Calculated properties

- Y substituting for Hf at the 180° domain wall on (010) in ferroelectric orthorhombic (Pca2_1) Hf$_{0.5}$Zr$_{0.5}$O$_{2}$, in-register polar layers, tetragonal pattern unchanged, c-axis alternating cation layers, biaxial strain -1% normal to the polar axis, defect charge -1, non-polar parent-cell position (0, 0, 0), 1 defect/53 Å² of wall: HSE06 on r2SCAN+rVV10 geometries (remark: not checked against measurements; uncorrected for its images' field, which can attract the wall) size of its energy difference between the two domains 0.001 eV